Computed values

ordered Hf0.5Zr0.5O2 (P-4m2, #115), +1.5% equibiaxial strain in (001); SevenNet-0+D3(BJ) (machine-learned potential); elastic strain energy 8.373 meV atom⁻¹; average in-plane stress (tensile positive) 7.899 GPa
ZnAl (R-3m, #166), +2% equibiaxial strain in (0001); PET-OMAD-S (machine-learned potential); elastic strain energy 1.703 meV atom⁻¹; average in-plane stress (tensile positive) 0.701 GPa
TiSi (Cmmm, #65), +2% equibiaxial strain in (100); PET-OMat-S (machine-learned potential); elastic strain energy 5.980 meV atom⁻¹; average in-plane stress (tensile positive) 3.316 GPa
FeB-type YNi, +2.25% biaxial strain in (100), no Poisson relaxation; SevenNet-0 (machine-learned potential); elastic strain energy 11.49 meV atom⁻¹; average in-plane stress (tensile positive) 3.851 GPa
MoCoSi (F-43m, #216), -1% equibiaxial strain in (001); PET-OMat-S (machine-learned potential); elastic strain energy 2.453 meV atom⁻¹; average in-plane stress (tensile positive) -2.774 GPa
ordered BeSe0.75S0.25 (P-43m, #215), -3% equibiaxial strain in (111); DFT (LDA); elastic strain energy 20.65 meV atom⁻¹; average in-plane stress (tensile positive) -7.415 GPa
AgCrSeTe (R3m, #160), +3% equibiaxial strain in (0001); DFT (LDA) (remark: doubtful: it includes the strain energy of another functional's geometry); elastic strain energy 20.47 meV atom⁻¹
MgLa2TiO6 (P21/c, #14), -1.6% [100] uniaxial strain; DFT-PBEsol; elastic strain energy 2.142 meV atom⁻¹; uniaxial stress σ (positive in tension) -3.450 GPa
V2TaMoO8 (Cmmm, #65), -0.75% [100] uniaxial strain; SevenNet-l3i5 (machine-learned potential); elastic strain energy 0.023 meV atom⁻¹; uniaxial stress σ (positive in tension) -0.454 GPa
ordered W0.5Mo0.5SSe, 2D form, +1.5% equibiaxial in-plane strain; SevenNet-l3i5+D3(BJ) (machine-learned potential); elastic strain energy 5.804 meV atom⁻¹; mean in-plane 2D stress (positive = tensile) 2.015 N/m
CoNi3 (R-3m, #166), +3% equibiaxial strain in (0001); PET-OMat-S (machine-learned potential); elastic strain energy 23.25 meV atom⁻¹; average in-plane stress (tensile positive) 10.83 GPa
ordered Ge0.2Si0.8 (R3m, #160), -1.5% [11-20] uniaxial strain; DFT-PBEsol; elastic strain energy 2.267 meV atom⁻¹; uniaxial stress σ (positive in tension) -2.359 GPa
MnTe (P63/mmc, #194), +1.2% equibiaxial strain in (0001); DFT-PBE (remark: doubtful: it relaxed to a cell whose proportions differ from the given one's by over 8%); elastic strain energy 1.249 meV atom⁻¹; average in-plane stress (tensile positive) 0.809 GPa
WMo (Cmmm), +1.5% biaxial strain in the (010) plane, other dimensions held; EAM (force field); elastic strain energy 14.60 meV atom⁻¹; average in-plane stress (tensile positive) 9.487 GPa
pseudobrookite Fe2TiO5, -1.5% equibiaxial strain in (100); CHGNet 0.3.0 (machine-learned potential); elastic strain energy 2.999 meV atom⁻¹; average in-plane stress (tensile positive) -2.758 GPa
V2SiN2S2 (P-6m2), -1.6% biaxial strain in the (0001) plane; MACE-MPA-0 (machine-learned potential); elastic strain energy 7.338 meV atom⁻¹; average in-plane stress (tensile positive) -6.562 GPa